DFT results

r2SCAN+rVV10 predicts that ZrO₂ with the antipolar Pbca structure (clamped to the polar phase's (111) plane at +3% biaxial strain, in its own lowest orientation) has an effective coordination number around Zr of 6.8, a mean Zr bond length of 2.169 Å, an effective coordination number around O of 3.4 and a mean O bond length of 2.169 Å.